We ran DFT-r2SCAN on Co1 Ni4 Pd3 (No. 139) and found that its stiffness matrix element C13 is 169.6 GPa, its stiffness matrix element C33 is 255.5 GPa, its stiffness matrix element C44 is 121.0 GPa, its maximum site-projected spin moment is 2.196 Bohr magnetons, its atomic orbital magnetic moment (most magnetic element) is 0.084 Bohr magnetons and its VRH Poisson's ratio is 0.325. We ran rev-vdW-DF2 on Pt2 Se7 Te1 Zr2 (No. 156) (shear strain of +3.6% between the [11̄00] and [112̄0] directions) and found that its mean density of states in a window of roughly ±0.4 eV centred on E_F is 0.291 states/eV per atom, its E_strained − E_unstrained is 4.258 meV/atom and its shearing stress is 1.602 GPa. We ran r2SCAN+D4 on C4H4N8 (P21/c) (at 6 GPa) and found that its CBM effective mass is 1.27 m_e. We ran SevenNet-0 (machine-learned potential) on Ge1 S1 Te4 Zn4 (No. 107) (remark: doubtful: it relaxed to a cell whose proportions differ from the given one's by over 8%) and found that its frequency of the lowest Γ-point optical mode (negative values denote imaginary frequencies) is -133.9 1/cm. We ran MACE-MPA-0+D3(BJ) (machine-learned potential) on Ba1 Hg1 K1 Sb1 (No. 129) and found that its average volume per atom is 34.9 Å³/atom. We ran DFT-HSE06 on C2 Cr3 (No. 63) and found that its mean density of states in a window of roughly ±0.2 eV centred on E_F is 0.384 states/eV per atom. When Al5 As1 Ga1 P5 (No. 25) is calculated with DFT-PBEsol, the hole conductivity effective mass (directional harmonic mean) is 0.328 m_e. We ran DFT-PBEsol on Mo7 Ru1 (No. 229) and found that its mean density of states in a window of roughly ±0.2 eV centred on E_F is 1.018 states/eV per atom, its G_H is 112.8 GPa, its VRH Young's modulus is 298.9 GPa, its stiffness matrix element C11 is 443.1 GPa, its stiffness matrix element C12 is 204.5 GPa and its stiffness matrix element C44 is 108.7 GPa. When BaAlGeF (P4/nmm) is calculated with DFT-HSE06, the calculated electronic band gap is 0.00 eV. When Cu4 Ir3 Ta3 (No. 156) is calculated with MACE-MPA-0 (machine-learned potential) (remark: without LO-TO splitting), the highest Γ-point phonon frequency is 180 1/cm. When O2 Sr2 Te2 Zr1 (No. 139) is calculated with DFT-HSE06, the density is 5.667 g/cm3, the nearest-neighbor distance averaged over all atoms is 2.594 Å, the cell length a is 4.309 Å, the lattice parameter c is 17.48 Å and the average Te-site bond length (first coordination sphere) is 2.953 Å. We ran HSEsol on Ge1 Pb1 Pd5 (No. 123) and found that its K_0 is 169 GPa. We ran r2SCAN+D3(BJ) on Bi1 Ga1 Se2 Te1 (No. 156) ((0001) plane strained biaxially by +1.6%) and found that its strain along the (0001) plane normal is -1.187 %. When Au2 Lu1 (No. 191) ([0001] axis strained uniaxially by +1.2%) is calculated with OFR2, the mean density of states in a window of roughly ±0.2 eV centred on E_F is 0.594 states/eV per atom, the Fermi-surface average of v_F is 5.971 10⁵ m/s, the E_strained − E_unstrained is 0.532 meV/atom and the stress along the uniaxial loading direction (positive for tension) is 1.294 GPa. When N3 O1 Ta1 Y2 (No. 71) (under 10 GPa) is calculated with DFT-HSE06, the calculated E_g^dir is 1.104 eV. We ran MS-PBEl on Br2 Cl4 Cs1 Rb1 Rh1 (No. 119) (remark: doubtful: it includes the strain energy of another functional's geometry) and found that its formation energy is -1.13 eV atom⁻¹. When HfFe5 (F-43m) (-2% biaxial strain in the (001) plane) is calculated with WC, the mean density of states in a window of roughly ±0.2 eV centred on E_F is 1.021 states/eV per atom, the spin polarization P close to the Fermi level is -26.47 % and the maximum site-projected spin moment is 2.696 Bohr magnetons. We ran DFT-PBEsol on TaNbRu2Cu4 (Pmm2) (+1% uniaxial strain along [001]) and found that its average volume per atom is 13.5 Å³/atom. When Nb3W5 (Im-3m) is calculated with AM05, the mean density of states in a window of roughly ±0.2 eV centred on E_F is 0.471 states/eV per atom. We ran BLYP on Bi1 O6 Sr3 (No. 148) and found that its formation energy is -2.23 eV atom⁻¹. We ran DFT-PBEsol on ZrTe2 (R-3m) and found that its mean density of states in a window of roughly ±0.2 eV centred on E_F is 0.316 states/eV per atom. When SnHgS2 (P3m1) (at 2 GPa) is calculated with DFT-r2SCAN, the hole conductivity effective mass (directional harmonic mean) is 0.559 m_e. We ran DFT-r2SCAN on Al5 Co1 Cu3 Ni1 (No. 99) and found that its mean density of states in a window of roughly ±0.2 eV centred on E_F is 0.186 states/eV per atom, its spin polarization P close to the Fermi level is 11.89 %, its G_H is 76.79 GPa, its VRH Young's modulus is 197.2 GPa, its stiffness matrix element C11 is 212.3 GPa and its stiffness matrix element C12 is 122.0 GPa. We ran HSE06+D3(BJ) on Hf2 S6 V1 (No. 148) and found that its net magnetic moment μ is 0.11 Bohr magnetons per atom. We ran r2SCAN+D3(BJ) on As1 Cl2 F1 (No. 8) (under 4 GPa) (remark: doubtful: it relaxed to a cell whose proportions differ from the given one's by over 8%) and found that its average volume per atom is 20.6 Å³/atom. When Cd2 Pb1 Se3 (No. 11) is calculated with vdW-DF3-opt1 (remark: doubtful: it includes the strain energy of another functional's geometry), the formation energy is -0.44 eV atom⁻¹. When Pb1 S3 V1 (No. 36) (moments aligned ferromagnetically) is calculated with DFT-r2SCAN (remark: doubtful: it includes the strain energy of another functional's geometry), the formation energy is -0.81 eV atom⁻¹. We ran SevenNet-l3i5+D3(BJ) (machine-learned potential) on Gd1 K1 S1 Se1 (No. 10) and found that its frequency of the lowest Γ-point optical mode (negative values denote imaginary frequencies) is 58.86 1/cm. When Hf2V2C3 (C2/m) is calculated with MACE-MPA-0 (machine-learned potential), the average volume per atom is 12.2 Å³/atom. We ran r2SCAN+rVV10 on Ir2 Ta1 (No. 227) (lattice fixed to that of TaCo₂) and found that its mean density of states in a window of roughly ±0.2 eV centred on E_F is 0.815 states/eV per atom. We ran optB88-vdW on MoSi2-type Cr₂Al (under 2 GPa) and found that its average volume per atom is 12.3 Å³/atom. When Mg2Pb5S5Se2 (Cm) is calculated with SevenNet-l3i5 (machine-learned potential), the average volume per atom is 25.4 Å³/atom.